Computed values

Task: estimate the HSE03 result for ordered In0.8Al0.2Sb (space group Imm2, No. 44).
Answer: volume per atom 34 Å³ per atom